Simulation summary

amorphous SiO2 with 4.1 F per nm², etch step (*O)SiF3 + Cl(g) → *O• + SiClF3(g) (Cl• breaking the last Si-O back bond, from the Si side; once the site has reacted with 1 HF), at a site where one Si atom starts bonded to F at 1.56, F at 1.56, F at 1.57, O at 1.60 Å, 1.45 nm² cell by rev-vdW-DF2//r2SCAN+rVV10 (remark: r2SCAN+rVV10 missed its lab check on barriers; one patch of a glass that a learned potential made; one site of one small amorphous model; semilocal DFT tends to lower or remove radicals' barriers; the surface is metastable, as it has a lower form) → activation energy E_a, referenced to the adsorbed state 0.94 eV, reverse barrier from the adsorbed products 0.00 eV, overall energy barrier, desorption included (largest energy rise from any state to any later state) 1.38 eV